{"compound": "RhIn/H-terminated diamond(001) interface", "method": "r2SCAN with HSE06 band edges", "remark": "this method failed its lab check", "n-type SBH [eV]": 4.90, "p-type SBH [eV]": 0.40}
{"compound": "SrSi/β-Ga2O3(001) interface", "method": "r2SCAN with HSE06 band edges", "remark": "this method failed its lab check", "n-type SBH [eV]": -0.12, "p-type SBH [eV]": 4.30}
{"compound": "LaS/Ge(001) interface", "method": "r2SCAN with HSE06 band edges", "remark": "this method failed its lab check", "n-type SBH [eV]": 0.56, "p-type SBH [eV]": 0.09}
{"compound": "film of Au(001) on NaF(001)", "method": "r2SCAN+rVV10 with HSE06 band edges", "n-type SBH [eV]": 4.83}